DFT results

PET-OMat-S+D3(BJ) (machine-learned potential) run on As2 Ga3 Sb1 in P31m finished: enthalpy of formation = -0.2 eV/atom